amorphous InGaZnO4 generated with a cooling rate of 3 K/ps, O atom (bonded to 1 Ga and 2 Zn; to 1 In, 1 Ga and 2 Zn without the defect; 3.56 Å from the defect) at interstitial H (charge -1; as a hydroxyl; nearest metals In at 2.5 Å, In at 2.5 Å, In at 2.7 Å, Zn at 2.8 Å and Zn at 2.8 Å) | HSE06 on r²SCAN geometries (remark: such values missed their lab check; a learned potential made the glass; it may ionize in a larger cell; metals trap two of the electrons, and in HSE06 such forms are almost never as stable as charge +1; includes a lasting rearrangement of the glass) | ¹⁷O C_Q -6.19 MHz